DFT results

Calculations on KZn4As3 (P4/mmm) with DFT-LDA yield a formation energy per atom of -0.25 eV per atom.

With r2SCAN meta-GGA, we obtain for Ta2TiMo5 (I4/mmm) a formation energy per atom of -0.15 eV per atom.